First-principles data

Within r2SCAN, the 98 O atoms in In-Ga-Zn oxide (amorphous, 3:1:1 metal atomic ratio) (defect-free, melt-quenched sample 1) (remark: not checked against measurements; a learned potential made the glass) is found to have an initial-state ΔBE(O 1s), avg. of the 9 atoms bonded to 2 In + 1 Ga vs. avg. of all O of -0.15 eV, an initial-state ΔBE(O 1s), avg. of the 4 atoms bonded to 2 In + 2 Ga vs. avg. of all O of 0.23 eV, a mean initial-state O 1s BE shift from the all-site mean for the 10 sites with 2 In, 1 Ga and 1 Zn nearest neighbours of 0.09 eV, an initial-state ΔBE(O 1s), avg. of the 7 atoms bonded to 2 In + 1 Zn vs. avg. of all O of -0.26 eV, an initial-state ΔBE(O 1s), avg. of the 3 atoms bonded to 2 In + 2 Zn vs. avg. of all O of 0.16 eV and a mean initial-state O 1s BE shift of the 10 atoms with 3 In nearest neighbors (vs. the overall O mean) of -0.21 eV.
Within PBEsol on HSE06 geometries, niobium at an interstitial site in diamond cubic elemental silicon (charge +2, spin 3/2, about Td symmetry, nucleus: Si with 4 Si at 2.35 to 2.36 Å, 4.54 Å from the atom with the most spin, mean of 12 alike) (remark: sensitive to the k-mesh; the isotropic part lacks core polarization) is found to have a ²⁹Si isotropic hyperfine coupling constant of -2.85 MHz and an axial component b of the ²⁹Si hyperfine tensor (A∥ = a + 2b) of 0.22 MHz.
A Ga atom (neighbours O at 1.85, 1.90, 1.95 and 2.02 Å; H at 1.68 Å; nearest metal In at 3.11 Å; 1.68 Å from the defect) at an O vacancy holding one H (charge +1; as H on metal; the missing O was bonded to 1 In and 3 Ga; nearest metals Ga at 1.8 Å, In at 2.0 Å, Ga at 2.5 Å, Ga at 2.7 Å and Ga at 3.0 Å) in amorphous In-Ga mixed oxide with a molar In-to-Ga ratio of 1:1 was studied in r2SCAN ΔSCF (remark: not checked against measurements; a learned potential made the glass; without the cell's charged background, about 0.2 eV higher per unit of positive charge), where its Ga 2p chemical shift in binding energy, referenced to the average of all Ga sites in the defect-free film equals 0.16 eV.
Within HSE06 on r2SCAN+rVV10 geometries, polar orthorhombic (Pca21) HfO2 with Dy on 6.25% of the cation sites and compensating vacancies on 1.56% of the O sites (stress-free, one quasi-random Hf30Dy2O63 cell, uniform polarization reversal through the tetragonal structure) (remark: not checked against measurements; the tetragonal structure is distorted) is found to have a polarization switching barrier of 62.3 meV per formula unit.